First-principles data

[SOGGA] tetragonal Fe5Sb4 [I4/m]: total magnetic moment per atom = 0.83 μB/atom